Simulation summary

Within MACE-MPA-0 (machine-learned potential), CdZnGa4O8 (C2/m, no. 12) is found to have a formation energy per atom of -1.8 eV per atom.
La4Si3O12 (R-3m, no. 166) was studied in DFT (PBEsol), where its formation energy per atom equals -3.2 eV per atom.
Within DFT-LDA, Ti3Co2NiSi3 (Amm2) is found to have a formation energy per atom of -0.9 eV per atom.
When BeF2 (P3121) is measured, the formation enthalpy is -1026.8 kJ/mol (quartz type, 298 K). α-quartz BeF2 was studied in DFT-LDA (remark: doubtful: it includes the strain energy of another functional's geometry), where its formation energy per atom equals -3.5 eV per atom.
Hf3Rh3SiGe2 (P-6, no. 174) was studied in MACE-MPA-0 (machine-learned potential), where its formation energy per atom equals -0.9 eV per atom.
Within DFT (PBEsol), NiAgIn3 (P3m1, no. 156) (remark: doubtful: it includes the strain energy of another functional's geometry) is found to have a formation energy per atom of -0.1 eV per atom.
Experimentally, InSb (F-43m) has a formation enthalpy of -30.5 kJ/mol (298.15 K). wurtzite InSb (P63mc, no. 186) was studied in r2SCAN meta-GGA (remark: doubtful: it includes the strain energy of another functional's geometry), where its formation energy per atom equals -0.2 eV per atom.
Within r2SCAN meta-GGA, KNaPdH4 (I-4m2, no. 119) is found to have a formation energy per atom of -0.3 eV per atom.